Computed values

Calculations on ScCuGe in P-62m with vdW-DF yield a calculated bandgap of 0.0 eV.